{"compound": "lithium lanthanum antimonide Li3La3Sb4", "space_group": "R-3m", "method": "r2SCAN", "volume [Å³ per atom]": 28}